Calculated properties

compound	space group	system	functional	remark	result
tetragonal Ni₃Ti₅	P4/mmm	-2.4% biaxial strain in the (001) plane	r²SCAN	-	mean atomic volume 14.1 A^3/atom
tetragonal Cu₂KRbC₄	P4̄m2	at 6 GPa	HSE06	-	electron effective mass 0.32 m0
orthorhombic C₄H₆N₂Te₂Ge	Pmmn	at 4 GPa	rVV10	without LO-TO splitting	highest-frequency Γ mode without LO–TO splitting 3083 cm^-1
orthorhombic Co₄Ir₃	Immm	at 3 GPa	PBEsol	-	lattice parameter a 2.599 Å; unit-cell edge length b 3.531 Å; length of lattice vector c 17.96 Å; calculated density 16.37 g/cc; average nearest-neighbor distance ⟨d_NN⟩ 2.520 Å; min. Co–1NN distance 2.500 Å
orthorhombic CoRu₂Nb	Pmm2	-	HSE06	-	formation energy from the elements -0.01 eV/atom
trigonal Zn₂Li₂Sr₃Sb₄	P3̄m1	-	PBEsol	-	modulus of rigidity (Hill average) 16.86 GPa; Young's modulus (Voigt–Reuss–Hill average) 44.41 GPa; elastic stiffness constant C11 85.67 GPa; elastic stiffness constant C12 20.40 GPa; elastic stiffness constant C13 24.59 GPa; elastic stiffness constant C33 57.40 GPa
tetragonal Pb₂HfBaO₆	P4mm	-	r²SCAN	-	theoretical energy band gap 0.70 eV
tetragonal GeTi₄C₄Sn	I4̄	-	WC	doubtful: it includes the strain energy of another functional's geometry	formation energy from the elements 0.14 eV/atom